[PET-OMat-S (machine-learned potential)] TiIr4Al3 (I4/mmm): bulk modulus B0 = 225 GPa
[DFT (PBEsol)] CoRuAu2 (I-4m2): bulk modulus B0 = 205 GPa
[PET-OMat-S (machine-learned potential)] ZrRuZn (P-62m): bulk modulus B0 = 146 GPa
[PET-OMat-S+D3(BJ) (machine-learned potential)] Bi4S4ICl3 (P3m1): bulk modulus B0 = 20 GPa
[DFT (PBEsol)] TaIrPtZn (I-4m2): bulk modulus B0 = 264 GPa
[SG4] CsAlTe2 (I4/mcm): bulk modulus B0 = 18 GPa
[HSE06 hybrid DFT] CuPt3Cd8 (Pm-3m): bulk modulus B0 = 73 GPa
[DFT (PBEsol)] NbNiAl2 (Pmmn): bulk modulus B0 = 155 GPa
[PET-OMAD-S (machine-learned potential)] NbSi4C5 (I-4): bulk modulus B0 = 200 GPa
[DFT (PBEsol)] BeMg2ZnSeTe3 (Amm2): bulk modulus B0 = 47 GPa
[DFT (PBEsol)] LiTiPtGa (F-43m): bulk modulus B0 = 150 GPa
[DFT (PBEsol)] Rb2PBr5 (I4mm): bulk modulus B0 = 12 GPa
[DFT (PBEsol)] MgSiPAs (I212121): bulk modulus B0 = 68 GPa
[PET-OMat-S (machine-learned potential)] Pd5PtCu2 (I4/mmm): bulk modulus B0 = 171 GPa
[SevenNet-0+D3(BJ) (machine-learned potential)] CsHg4P2As (P4/mmm): bulk modulus B0 = 26 GPa
[SevenNet-0 (machine-learned potential)] CuNi4AlP (P4/mmm): bulk modulus B0 = 172 GPa